rhombohedral ordered PbGe0.4Si0.6 [#160], in the Sn5Ge2Si3 lattice
functional: DFT-LDA
remark: doubtful
density of states within about 0.2 eV of the Fermi level: 0.339 states/eV per atom